First-principles data

| Compound | Space group | System | Theory | Remark | Result |
|---|---|---|---|---|---|
| SnCd4Se5 | I-4, tetragonal | +3% (001) biaxial strain, out-of-plane dimension fixed | r²SCAN | - | average nearest-neighbor distance 2.737 angstrom; shortest Se–neighbor distance in the first coordination shell 2.713 angstrom; longest Se–X distance (X = first-shell neighbor) 2.947 angstrom |
| Pt2NiGa | P4/mmm, tetragonal | +6.75% [001]/[100] shear strain | r²SCAN | - | lowest optical-branch frequency at the BZ center (negative for an imaginary mode) 61.08 1/cm |
| WRe2S5Te | P3m1, trigonal | - | HSE06+D3(BJ) | doubtful | net magnetization 0.10 μB/atom |
| CoIrAg | I4mm | - | LDA | - | density of states within about 0.2 eV of the Fermi energy 1.243 states/eV per atom; ⟨vF⟩ 2.565 10⁵ m/s; spin polarisation near the Fermi level 6.86 %; maximum atom-resolved spin moment 0.836 μ_B |